Compound; Space group; System; Theory; Remark; Result
F_O in a-InGaZnO₄ (cooling rate 270 K/ps); -; originally fourfold-coordinated O site, 1.88 Å to Ga, 2.18 Å to In, 2.22 Å to Ga, 2.30 Å to In; DFT-r2SCAN; "a learned potential made the glass; not checked against measurements; one site in one model; may include the glass's own relaxation; in a larger cell the conduction band may take its electrons; includes a lasting rearrangement of the glass"; (+1/-1) transition level below the conduction band -0.48 eV
cyclo[C(C(C)(CH₃))CHCHC(CO)CHCH]* → cyclo[C(C(C)(CH₂))CHCHC(CO)CHCH]* + H* on Ru(10-11); -; -; harmonic transition-state theory on optB88-vdW//rev-vdW-DF2; the same calculation in rev-vdW-DF2 missed its lab check on barriers; "log10 k_f(200 °C) in s⁻¹ 5.4; log10 k_f(300 °C) in s⁻¹ 6.7; log10 k_f(400 °C) in s⁻¹ 7.6; log10(k_rev/s⁻¹) at 300 °C, per site at unit coverages 4.6"
Mo/N-terminated β-Mo₂N(001) with adsorbed Mo(HBr)(NH₂)Br; -; -; RPBE//rev-vdW-DF2; "the same calculation in rev-vdW-DF2 missed its lab check; some starts fell apart, so it may be short-lived"; energy of formation from Mo(s), HBr(g), NH₃(g) and H₂(g) -1.30 eV
N dopant at the O site of amorphous In-Ga-O with cation ratio In:Ga = 1:5; -; site: O, original bonds: O–Ga 1.87 Å, O–Ga 1.89 Å, O–In 2.13 Å; DD-PBE0; "a learned potential made the glass; not checked against measurements, and a related check on crystals missed; one site in one model"; "(+1/-1) transition level below the conduction band 1.60 eV; (+1/-1) transition level above the valence band 2.62 eV"
interstitial H near the interface of SiO2 on Si(001) (model 2); -; 7.3 Å into the Si from interface 1, bonded to 2 Si at charge +1, bonded to 1 Si at charge -1; DFT-HSE06; "one site in one model; a metastable level; this method missed its lab check"; "(+1/0) charge transition level above the Si VBM 0.95 eV; separation of the Si conduction-band bottom from the +1/0 charge-state transition level, E_CBM − ε 0.17 eV; E(+1/0) − E_V, with E_V of amorphous SiO₂ 4.70 eV; depth of the (+1/0) defect level below the conduction band edge of amorphous SiO₂ 2.77 eV"
amorphous Al2O3 on amorphous InGaZnO4; -; "In atom (bonded to 5 O at 2.04 to 2.23 Å; 6.5 Å into the amorphous InGaZnO4 from the interface) in a stack"; r²SCAN ΔSCF on HSE06 geometries; "atoms' shifts narrowly missed their lab check; one small model of the interface"; In 3d binding energy shift relative to the average inside the amorphous InGaZnO₄ 0.27 eV
bare W(110) versus amorphous Si3N4 with 4.3 F and 4.3 NH per nm²; -; initial uptake of tetrakis(dimethylamido)hafnium with no inhibitor, precursor at 10 Pa; transition-state theory on optB88-vdW//r²SCAN+rVV10 (no better than guessing on published processes); "r2SCAN+rVV10 missed its lab check on sticking probabilities; first steps on ideal surfaces, not a film's selectivity; one patch of a glass that a learned potential made; the slab has a lower form; this approach missed its lab check on selectivity; uptake on W(110) may be too high"; log10 of the uptake rate on W(110) over that on fluorinated Si3N4 (150 °C) 0.3
T-phase (P42/nmc) HfO₂ (110) film with 6 layers of metal ions and vacuum on both sides; -; each surface loses 1 O per 26 Å² cell and gains 2 F per O lost, hkl referred to a 3.6 × 3.6 × 5.2 Å cell; HSE06 on r²SCAN+rVV10 geometries; "not checked against measurements; it may have no barrier to the lower form; only metastable; the k-mesh can miss a band edge"; "EA (bulk band edge, higher-vacuum-level surface) 3.26 eV; EA (bulk band edge, lower-vacuum-level surface) 3.12 eV"
perovskite-type BaTiO₃; -; R3m, stress-free, axes a_pc ≤ b_pc ≤ c_pc; DFT (LDA); "not checked against measurements; the cell is polar, so this may be a frozen ferroelectric's response"; ionic polarisation (point-charge model, formal valences) 17.7 μC cm⁻²
reaction SbHF(g) + e⁻ → SbH⁺(g) + F⁻(g) + e⁻; -; -; PBE0-D3(BJ)//ωB97X-D3(BJ); not checked against measurements; thermodynamic threshold (T = 0 K) 9.59 eV
In₂O₃ in the amorphous phase; -; "O atom (bonded to 3 In; 3.11 Å from the defect) at interstitial H (charge +1; as a hydroxyl; nearest metals In at 2.7 Å, In at 2.8 Å, In at 3.1 Å, In at 3.2 Å and In at 3.2 Å)"; HSE06 on r²SCAN geometries; "such values missed their lab check; a learned potential made the glass; includes a lasting rearrangement of the glass"; oxygen-17 quadrupolar coupling C_Q 4.52 MHz
H interstitial near the amorphous HfO₂/amorphous In₃GaZn₂O₈ interface; -; at a depth of 5.6 Å in amorphous HfO₂ from interface 2, bonded to 1 Hf + 1 O for q = +1 and to 2 Hf for q = -1; TASK; "one site in one model; one charge is only metastable; the same calculation in HSE06 missed its lab check"; E(+1/-1) − E_V, with E_V of amorphous In₃GaZn₂O₈ 2.72 eV
neighbouring Si_B + V_N pair in unsupported monolayer h-BN; -; -; DFT-HSE06; "a lower bound, as the guest's own compounds aren't counted; not checked against measurements"; "formation energy of the neutral defect under B-rich conditions, with μ_Si referenced to diamond-structure Si 4.78 eV; formation energy of the neutral defect under N-rich conditions, with μ_Si referenced to diamond-structure Si 4.78 eV"
diamond cubic Si; Fd-3m; N on Si's site next to interstitial H, in its lowest form at each charge; DFT-r2SCAN; -; "Ω_rel at q = 0 -13.6 Å3; strain derivative of the formation energy in charge state 0 under tensile biaxial strain in the (001) plane 104 meV/%; strain derivative of the defect formation energy for uniaxial stress along [110] (tensile strain positive), charge state 0, minimum over defect orientations -35 meV/%; highest slope of formation energy vs. tensile strain among defect orientations, uniaxial stress along [110], charge 0 133 meV/%"
HN(CH₃)₂/W(110); -; -; rev-vdW-DF2; this method missed its lab check; "adsorption energy E_ads (negative = bound) -1.40 eV; formation energy w.r.t. CH₄(g) + NH₃(g) + H₂(g) 0.49 eV"
slab model of the antipolar orthorhombic Pbca ZrO₂ (001) surface (free-standing, 6 cation layers); -; indexed using lattice parameters 10.1, 5.3 and 5.1 Å, applied biaxial strain of +3%, nothing adsorbed; r²SCAN+rVV10; not checked against measurements; "surface energy per unit area (mean of both faces, relative to the equally strained crystal) 1.89 J m⁻²; ΔE vs. unstrained bulk m-phase (P21/c) 659.3 meV per cation; parent-crystal energy at the film's strain, referenced to the bulk monoclinic P21/c phase at zero strain 107.5 meV per cation; absolute vacuum-level difference between the two surfaces 0.00 eV"
Ga-Zn-O in the amorphous phase (Ga:Zn at. ratio 1:1); -; "Zn atom (neighbours O at 1.88, 1.94 and 1.95 Å; nearest metal Zn at 2.82 Å; 2.14 Å from the defect) at an O vacancy (charge +1; the missing O was bonded to 4 Zn; nearest metals Zn at 1.9 Å, Zn at 1.9 Å, Zn at 2.1 Å, Zn at 2.8 Å and Ga at 3.3 Å)"; LAK on r²SCAN geometries; "a learned potential made the glass; this form is never the stable one in HSE06"; "local s spin magnetization inside the PAW sphere 0.002 electrons; on-site p spin magnetisation within the PAW radius 0.005 electrons; l = 2 spin population in the atom's PAW augmentation sphere 0.011 electrons"
gas-phase dissociative ionization e⁻ + SiMe3(NC4H8) → SiMe2(NC4H8)⁺ + CH3 + 2 e⁻; -; ligand: pyrrolidino; PBE0-D3(BJ)//ωB97X-D3(BJ); not checked against measurements; thermodynamic threshold (T = 0 K) 9.05 eV
SiF₄/Pt(111), clean surface; -; molecular adsorption, coverage 0.94 nm⁻²; r²SCAN+rVV10; -; "net charge of the adsorbed species by Bader partitioning -0.04 e; ΔWF on adsorption -0.11 eV"
CH₃NH(a) → CH₃N(a) + H(a) on the Si-terminated (111) face of CoSi₂; -; -; optB88-vdW//rev-vdW-DF2; not checked against measurements; ΔE_r (each adsorbed species calculated separately) 0.75 eV
alpha-aluminum(III) oxide; R-3c, No. 167; C_Al-V_O complex, charge 0, spin 1/2, about C1 symmetry, nucleus: O with 1 C at 1.47 Å and 3 Al at 1.90 to 2.21 Å, 1.47 Å from the atom with the most spin; DFT-HSE06; this charge is never the stable one; "smallest-magnitude principal value of the ¹⁷O hyperfine tensor -0.41 MHz; intermediate-magnitude principal value of the ¹⁷O hyperfine tensor -1.73 MHz; ¹⁷O A-tensor eigenvalue of largest magnitude -28.1 MHz; core correction A_1c to the ¹⁷O Fermi-contact hyperfine coupling 5.09 MHz"
SiO₂(101) (α-cristobalite) with a surface hydroxyl density of 4.9 nm⁻² in the form of single silanols; -; "etch step (*O)2SiF2 + HF(g) + HF(g) → (*O)SiF3 + *OH + HF(g) (HF breaking the Si-O back bond, with a second HF as the proton's relay; once the site has reacted with 1 HF), surface unit cell of 1.63 nm²"; transition-state theory on ωB97M-V//r²SCAN+rVV10 with a CCSD(T) cluster correction; "r2SCAN+rVV10 missed its lab check on barriers; a higher saddle may lie on the way"; "base-10 logarithm of the forward rate constant in s⁻¹ at 25 °C, with the adsorbed state as the initial state -14.8; base-10 logarithm of the forward rate constant in s⁻¹ at 250 °C, with the adsorbed state as the initial state -3.5; base-10 logarithm of the forward rate constant in s⁻¹ at 600 °C, with the adsorbed state as the initial state 2.4"
Ge(111) capped by a monolayer of Cl, one on each topmost Ge; -; "etch step (*Ge)2GeCl2 → the surface without it + GeCl2(g) (GeCl2 leaving; once the site has reacted with 1 HCl), surface unit cell of 1.25 nm²"; HSE06-D3(BJ)//r²SCAN+rVV10; "r2SCAN+rVV10 missed its lab check on barriers; includes the strain of a crowded layer; its electronic state is in doubt"; "activation energy barrier 1.17 eV; reverse barrier from the adsorbed products 0.26 eV; highest overall barrier between any state and a later state, with the desorption step counted 1.58 eV"
wurtzite GaN with Y on 33.3% of the cation sites; -; (0001) film at +2% biaxial strain, one quasi-random Ga32Y16N48 cell; r²SCAN+rVV10; not checked against measurements; stiffened longitudinal acoustic velocity along c 6.50 km s⁻¹